First-principles data

According to binary-encounter-Bethe (BEB) theory on Hartree-Fock orbitals with an ωB97M-V threshold, gaseous SbH (name: antimony monohydride) (remark: not checked against measurements) has a k$_{iz}$ (Maxwellian, T$_e$ = 2 eV) of 6.1e-16 m³/s, a k$_{iz}$ (Maxwellian, T$_e$ = 3 eV) of 3.5e-15 m³/s, a k$_{iz}$ (Maxwellian, T$_e$ = 5 eV) of 1.6e-14 m³/s and a k$_{iz}$ (Maxwellian, T$_e$ = 10 eV) of 6.1e-14 m³/s. According to r2SCAN meta-GGA, F on the O site paired with Cu on the Zn site (FO–CuZn) in zincite (zinc(II) oxide) (lowest-energy configuration for each charge state) (remark: not checked against measurements) has a relaxation volume in charge state +1 with the Fermi level at the valence band maximum of 5.7 Å3, a relaxation volume in charge state +1 with the Fermi level at the conduction band minimum of 7.4 Å3, a change in formation energy per unit tensile biaxial strain in the (001) plane for charge state +1 with the Fermi level at the valence band maximum of -107 meV/%, a minimum ∂E$_{form}$/∂ε over orientations, uniaxial tension along [100] with lateral relaxation, charge state +1, Fermi level at E$_v$ of -39 meV/% and an upper limit over orientations of the formation energy vs. tensile strain slope, uniaxial stress along [100], charge +1, Fermi energy at the valence band edge of -23 meV/%. According to HSE06 hybrid DFT, Li on the Si site (LiSi) in GeSi$_3$ [P$\bar{4}$m2] (ordered alloy, Wyckoff 2g, site coordination 2 Si + 2 Ge, d$_{avg}$ = 2.38 Å) (remark: a charge may not be stable; this method missed its lab check on levels) has a zero-phonon line energy E$_{ZPL}$ for capture of a hole by the defect with charge -1 of 0.61 eV, a relaxation energy for hole capture in charge state -1 of 0.20 eV, a mean energy of the phonons coupled to hole capture by a centre of charge -1 of 30 meV, a lower-bound Huang-Rhys factor for capture of a hole by the defect with charge -1 of 6.7, a classical activation energy for non-radiative capture of a hole by the defect with charge -1 of 0.20 eV and a PL peak position for radiative hole capture by the -1 charge state of 0.41 eV. According to ωB97M-V/SMD//B3LYP-D4, the hydrolysis of the Ge-Ge bond in GeH$_2$F-GeH$_3$ (a cluster model of germanium) in aqueous solution (pure water, 3 explicit water molecules added, via the associative pathway) (remark: this method missed its lab check) has an electronic energy of the post-reaction complex with respect to the separated reactants of -21.8 kJ mol⁻¹. At the r2SCAN meta-GGA level, an O atom (bonded to 2 In, 1 Ga and 1 Zn at 1.96 to 2.18 Å) in amorphous In-Ga-Zn oxide (In:Ga:Zn = 2:1:1) (defect-free, quenched sample 6) (remark: such values missed their lab check; a learned potential made the glass) shows an electric quadrupole coupling constant C_Q of the O-17 nucleus of 1.60 MHz and an asymmetry η$_Q$ of the quadrupole coupling tensor of 0.74. According to PBEsol on r2SCAN+rVV10 geometries, anatase TiO2 with 2 La for Ti and 2 interstitial Li in 8 formula units (lowest arrangement found, stress-free, space group P-1, the ideal anatase cell's axes a ≤ b) (remark: this method missed its lab check; the anatase cell is partly reconstructed) has an optical dielectric constant along the a axis of 5.91, an electronic dielectric constant ε$_∞$ along b of 5.49 and an ε$_∞$ along c of 5.31. According to DD-PBE0 on HSE06 geometries, interstitial B in 4H-SiC [P63mc] (4H polytype, charge 0, spin 1/2, about Cs symmetry, nucleus: C with 1 B at 1.39 Å and 2 Si at 1.77 Å, with the most spin) (remark: this charge is never the stable one) has an isotropic ¹³C hyperfine coupling constant of 54.7 MHz, a dipolar ¹³C hyperfine coupling constant T (A∥ = a$_{iso}$ + 2T) of 42.3 MHz and a ∫(ρ↑ − ρ↓) dV over the atom's Voronoi cell of 0.434 electrons. At the r2SCAN+rVV10 level, SF$_6$ adsorbed at the bare (0001) face of α-Al$_2$O$_3$ (molecularly adsorbed at 0.73 per nm²) shows a net Bader charge of the adsorbate of -0.02 e and a ΔE$_{vac}$ on adsorption of -0.46 eV. At the HSE06 on r2SCAN+rVV10 geometries level, polar Pca2₁ orthorhombic HfO$_2$ ((001) thin film, -2% epitaxial strain, lowest unconstrained path found for ferroelectric switching of 32 f.u.) shows a calculated bandgap energy (at the transition state) of 6.16 eV. According to LAK on r2SCAN geometries, an O atom (neighbours Ga at 1.83 Å (which has 3 O), In at 2.06 Å (6 O), In at 2.13 Å (5 O); 2.73 Å from the defect) at an O vacancy holding two H (charge 0; as two H on metals; the missing O was bonded to 1 In, 1 Ga and 1 Zn; nearest metals Ga at 2.0 Å, Zn at 2.2 Å, In at 2.2 Å, Ga at 3.0 Å and Zn at 3.7 Å) in low-density a-InGaZnO$_4$ (ρ = 4.75 g/cm³) (remark: such values missed their lab check; a learned potential made the glass) has an electric quadrupole coupling constant C_Q of the O-17 nucleus of 4.35 MHz and an asymmetry η$_Q$ of the quadrupole coupling tensor of 0.46. At the r2SCAN + a Boltzmann size-effect model level, hexagonal Ni$_3$Sn (single-crystalline, specularity parameter p = 0, average over crystal orientations) (remark: not checked against measurements; its bulk resistivity comes from a calculation that missed its lab check) shows a resistivity of a 5 nm wide square wire at 295 K of 46.9 μΩ cm, a resistivity of a 10 nm wide square wire at 295 K of 30.3 μΩ cm, a resistivity of a 20 nm wide square wire at 295 K of 21.8 μΩ cm and a resistivity of a 50 nm wide square wire at 295 K of 16.7 μΩ cm. At the r2SCAN meta-GGA level, Co diffusion by exchange with a vacancy in RuTi [Pm$\bar{3}$m] (substitutional on the Ru site, paired with V_Ru) shows a q$_{Bader}$(Co) at the transition state of -0.98 e, a μ(Co) at the transition state of 1.42 μB, a relaxation volume at the saddle point of -0.3 Å3, a shortest Co-Ti interatomic distance at the saddle point of 2.60 Å and a shortest Co-Ru interatomic distance at the saddle point of 3.00 Å. According to r2SCAN+rVV10 on r2SCAN geometries, brittle cleavage along a (111) sheet of Ag solutes occupying Cu lattice sites in copper [Fm$\bar{3}$m] (4.52 Ag atoms/nm² (1 per 4 primitive surface cells), charge-neutral supercell, cleaved between atomic layers 2.06 Å apart) (remark: not checked against measurements) has a W$_{sep}$(with Ag) − W$_{sep}$(pure) per Ag atom for rigid cleavage of -0.42 eV, a rigid-block cohesive strength estimated at the separation of maximum traction in r2SCAN of 21.6 GPa and a relative change in cohesive strength vs. the pure crystal (estimated at the r2SCAN peak-stress separation) of -10.0 %. According to r2SCAN+rVV10, the reaction Si-O + H2O → Si-OH + H-O of one molecule with one Si-O bond in Al$_2$SiO$_5$ with an amorphous structure (a single typical 1.6 Å bond between the attacked Si (bound to 4 O) and the leaving O (bound to 2 Si, bond angle 137°)) (remark: barely checked against measurements; a learned potential made the glass; other bonds change too; probably about 0.2 eV too low, to judge by coupled cluster on molecules; the search is unsure in glasses with a metal; includes the molecule's move from another atom, where it may react more easily; the attacked bond doesn't fully break; a higher saddle may lie on the way) has a transition-state energy above the molecule's lowest state beside the bond of 2.23 eV. At the r2SCAN+rVV10 level, Hf$_{0.5}$Zr$_{0.5}$O$_2$ (polar orthorhombic, No. 29) doped with Ge and Ti on 6.25% and 6.25% of the cation sites respectively (cell and ions relaxed to zero stress, single Hf$_{14}$Zr$_{14}$Ge$_2$Ti$_2$O$_{64}$ SQS cell, single-domain state, 1 along the long axis, 3 along P measured from the fluorite phase) (remark: functionals disagree widely) shows a clamped-ion piezoelectric coefficient e33 of 0.57 C/m2 and an ionic contribution to the piezoelectric coefficient e33 of -2.79 C/m2. At the r2SCAN meta-GGA level, an O vacancy holding one H in amorphous In-Ga oxide (In:Ga = 1:5) (charge +1, with H bonded to Ga at 1.55 Å, and 2.49 Å from the nearest O) (remark: a learned potential made the glass; this method's wavenumbers just missed their lab check) shows a wavenumber of the stiffest harmonic H mode of 1937 1/cm and a net charge on H by Bader partitioning of -0.41 e.